Calculated properties

HSE06 gives the Be–Sc complex (Be_{Al}–Sc_{Al}) in wurtzite AlN (P6_3mc) (charge +1, spin 1, about C1 symmetry, nucleus: N with 1 Be at 1.71 Å, 2 Al at 1.94 to 1.97 Å and 1 Sc at 2.14 Å, 3.23 Å from the atom with the most spin) an isotropic hyperfine parameter A_iso of ¹⁴N of 12.6 MHz, a ¹⁴N anisotropic hyperfine constant b (A∥ = a + 2b) of 15.7 MHz, a quadrupolar coupling constant C_Q for nitrogen-14 of 4.80 MHz, a nuclear quadrupole coupling asymmetry η of 0.06, a local spin population from Voronoi analysis of 0.686 electrons and a local s-channel spin population (PAW-sphere projection) of 0.018 electrons.